[r2SCAN meta-GGA] In4Pt4Pd5 (space group I4/m, no. 87): N(EF) = 0.39 per eV per atom
[r2SCAN meta-GGA] PtPdLa (space group Imma, no. 74): N(EF) = 0.41 per eV per atom
[r2SCAN meta-GGA] Al4Rh5Sc (space group P4/mmm, no. 123): N(EF) = 0.28 per eV per atom
[r2SCAN meta-GGA] SnScY2C (space group P4/mmm, no. 123): N(EF) = 0.47 per eV per atom